Computed values

When the (010) surface of SrCaMgP2 (Cmc21) is calculated with r2SCAN+rVV10, the surface energy γ is 1.05 J m-2.

We ran r2SCAN on the (110) surface of Sr3UN4 (Fmm2) and found that its surface energy γ is 1.33 J m-2.

We ran r2SCAN on a Mg2GeO4(20-21) slab (P-3m1) and found that its surface energy γ is 1.45 J m-2.

We ran r2SCAN on a CsCl-type ScCo(1 1 1) slab and found that its surface energy γ is 2.08 J m-2.

When a Zn2GeSe4(1 1 0) slab (I-4) is calculated with r2SCAN+rVV10, the surface energy γ is 0.79 J m-2.

When an YCu2Si2(1 0 1) slab (I4/mmm) is calculated with r2SCAN, the surface energy γ is 1.69 J m-2.

When a Sc2Al3(1 2 0) slab (Fdd2) is calculated with r2SCAN, the surface energy γ is 1.40 J m-2.

When a trirutile Bi2MgO6(1 1 0) slab is calculated with r2SCAN (remark: may be polar), the surface energy γ is 1.10 J m-2.

When the (015) surface of CoNi2 (Immm) is calculated with r2SCAN, the surface energy γ is 2.47 J m-2.

We ran r2SCAN+rVV10 on a Lu3NiRhIn4(21-30) slab (P-6) (no spin) and found that its surface energy γ is 1.59 J m-2.

We ran r2SCAN on a Sc4OsPt3(1 1 8) slab (P4/mmm) and found that its surface energy γ is 1.76 J m-2.

We ran r2SCAN+rVV10 on the (100) surface of Er2ZnGe4 (Amm2) and found that its surface energy γ is 0.90 J m-2.

We ran r2SCAN on the (102) surface of Y4Ni3Al16 (P4/mmm) (no spin) and found that its surface energy γ is 1.43 J m-2.

When a NaPd2AuSi2(1 2 1) slab (Imma) is calculated with r2SCAN, the surface energy γ is 0.89 J m-2.

We ran r2SCAN on a Hf3CN2(1 0 3) slab (Immm) and found that its surface energy γ is 1.79 J m-2.

We ran r2SCAN on an Y2O2Te(1 0 3) slab (I4/mmm) and found that its surface energy γ is 0.80 J m-2.

We ran r2SCAN on a MnPd3Ge2(0 1 1) slab (Pnma) and found that its surface energy γ is 1.25 J m-2.

We ran r2SCAN on a VCoP(0 1 3) slab (Pnma) and found that its surface energy γ is 2.43 J m-2.

When a Li6Au(1 1 0) slab (Cmcm) is calculated with r2SCAN, the surface energy γ is 0.50 J m-2.

When a La4SiO2(0 1 0) slab (Cmcm) is calculated with r2SCAN, the surface energy γ is 0.60 J m-2.

When the (110) surface of LiAlTiO4 (Imma) is calculated with r2SCAN, the surface energy γ is 1.15 J m-2.

We ran r2SCAN on the (100) surface of AlSiCN (Pmn21) and found that its surface energy γ is 2.59 J m-2.

When an In3AsS3(02-21) slab (R3m) is calculated with r2SCAN+rVV10, the surface energy γ is 0.38 J m-2.

We ran r2SCAN+rVV10 on the (010) surface of Li5AsSe4Br2 (Amm2) and found that its surface energy γ is 0.30 J m-2.